aluminum nitride (AlN) (F-43m); PBE; mass per unit volume: 3.190 g/cm3; average nearest-neighbour interatomic distance: 1.906 angstrom; unit-cell parameter a: 4.403 angstrom; ⟨dNN⟩ (Al site, 4-fold coordination): 1.906 angstrom [observed: a = 4.38 Å (zincblende, metastable polytype); AlN (phase not stated): density 3.26 g/cm³ (298 K, hexagonal)]
CaCO3 (Pnma), +0.8% biaxial strain in the (001) plane; r2SCAN; energy difference ΔE with respect to the unstrained lattice: 0.341 meV atom⁻¹; average in-plane stress (tensile positive): 0.709 GPa
Ga5BAs6 (P3m1), -3% biaxial strain in the (10-10) plane; GFN1-xTB (tight binding); volume per atom: 21.5 Å³/atom
PdNi intermetallic (R-3m); rVV10; magnetization M: 0.53 μB per atom